First-principles data

RuZrMo4N6 [P3m1], -1% uniaxial strain along [1-100]
functional: PBE
mean atomic volume: 10.3 Å3/atom